compound; space group; method; result
InCuPd₄; C2/m; r²SCAN; "In 5p electron count per atom (filled states) 2.1; occupied In 5p band centre relative to EF -3.71 eV"
ZrRb₂Cl₈; C2/m; r2SCAN+rVV10; "Rb 4p electron count per atom (filled states) 6.0; occupied Rb 4p band center relative to the valence band maximum -8.88 eV; Zr 4d electron count per atom (filled states) 2.4; Cl 3p electron count per atom (filled states) 5.4; occupied Cl 3p band center relative to the valence band maximum -1.57 eV"